DFT results

At the DFT (r2SCAN) level, tetragonal VZrTa2Ge2 (space group #107) shows a wavenumber of the lowest-lying optical phonon at the Brillouin zone centre (negative if imaginary) of 99.16 cm-1.